Calculated properties

cubic rubidium lead bromide / r2SCAN+rVV10 / magnetic moment 0.00 μB per atom
yttrium oxyiodide (YOI) (P4/nmm, no. 129) / r2SCAN+D4 / magnetic moment 0.00 μB per atom